According to DD-r2SCANH with spin-orbit coupling, ordered Ga₀.₅Al₀.₅SiAs [P3m1] has a smallest vertical gap relative to the band gap E_g, both from DD-r2SCANH of 0.35 eV.

At the DD-r2SCANH with spin-orbit coupling level, Cs2BaPbCl6 [P21/c] shows a smallest vertical gap relative to the band gap E_g, both from DD-r2SCANH of 0.04 eV.

According to DD-r2SCANH with spin-orbit coupling, RaHfO3 [Pm-3m] has a smallest vertical gap relative to the band gap E_g, both from DD-r2SCANH of 0.00 eV.

At the DD-r2SCANH level, BeB₂O₄ [I-4] shows a smallest vertical gap relative to the band gap E_g, both from DD-r2SCANH of 0.21 eV.

At the DD-r2SCANH with spin-orbit coupling level, CdAl₄P₄S [R3m] shows a smallest vertical gap relative to the band gap E_g, both from DD-r2SCANH of 0.84 eV.

At the DD-r2SCANH with spin-orbit coupling level, orthorhombic BaSi₂ shows a smallest vertical gap relative to the band gap E_g, both from DD-r2SCANH of 0.14 eV.

According to DD-r2SCANH with spin-orbit coupling, Pb2Se5 [C2] has a smallest vertical gap relative to the band gap E_g, both from DD-r2SCANH of 0.14 eV.

According to DD-r2SCANH with spin-orbit coupling, CsBaBi [Pnma] has a smallest vertical gap relative to the band gap E_g, both from DD-r2SCANH of 0.00 eV.

At the DD-r2SCANH with spin-orbit coupling level, ZrSeS₂ [P2₁/m] shows a smallest vertical gap relative to the band gap E_g, both from DD-r2SCANH of 0.03 eV.

At the DD-r2SCANH with spin-orbit coupling level, zircon-type YAsO₄ [I4₁/amd] shows a smallest vertical gap relative to the band gap E_g, both from DD-r2SCANH of 0.00 eV.

At the DD-r2SCANH with spin-orbit coupling level, InGeP [Pmn21] shows a smallest vertical gap relative to the band gap E_g, both from DD-r2SCANH of 0.00 eV.

At the DD-r2SCANH with spin-orbit coupling level, RbLi₂I₂Br [Pnma] shows a smallest vertical gap relative to the band gap E_g, both from DD-r2SCANH of 0.00 eV.

According to DD-r2SCANH with spin-orbit coupling, LiGeB₃ [Pa-3] has a smallest vertical gap relative to the band gap E_g, both from DD-r2SCANH of 0.26 eV.

At the DD-r2SCANH with spin-orbit coupling level, PbHgSe2 [P3m1] shows a smallest vertical gap relative to the band gap E_g, both from DD-r2SCANH of 0.07 eV.

At the DD-r2SCANH with spin-orbit coupling level, RbGeH₃ [R3m] shows a smallest vertical gap relative to the band gap E_g, both from DD-r2SCANH of 0.03 eV.

At the DD-r2SCANH with spin-orbit coupling level, CdSc₂O₄ [Fd-3m] shows a smallest vertical gap relative to the band gap E_g, both from DD-r2SCANH of 0.00 eV.

At the DD-r2SCANH with spin-orbit coupling level, CaAsPO₆ [P-6c2] shows a smallest vertical gap relative to the band gap E_g, both from DD-r2SCANH of 0.22 eV.

According to DD-r2SCANH with spin-orbit coupling, Sn₃W₂O₉ [P2₁/c] has a smallest vertical gap relative to the band gap E_g, both from DD-r2SCANH of 0.04 eV.

At the DD-r2SCANH with spin-orbit coupling level, alpha-MoTe₂ shows a smallest vertical gap relative to the band gap E_g, both from DD-r2SCANH of 0.07 eV.

At the DD-r2SCANH with spin-orbit coupling level, KAsS₂ [C2/c] shows a smallest vertical gap relative to the band gap E_g, both from DD-r2SCANH of 0.10 eV.

According to DD-r2SCANH with spin-orbit coupling, ZnInPS [R3m] has a smallest vertical gap relative to the band gap E_g, both from DD-r2SCANH of 0.00 eV.

At the DD-r2SCANH with spin-orbit coupling level, Ba₃Hf₂O₇ [I4/mmm] shows a smallest vertical gap relative to the band gap E_g, both from DD-r2SCANH of 0.05 eV.

At the DD-r2SCANH with spin-orbit coupling level, KInSe [Pmn21] shows a smallest vertical gap relative to the band gap E_g, both from DD-r2SCANH of 0.11 eV.

At the DD-r2SCANH with spin-orbit coupling level, ZrGe₂O₆ [P-31m] shows a smallest vertical gap relative to the band gap E_g, both from DD-r2SCANH of 0.18 eV.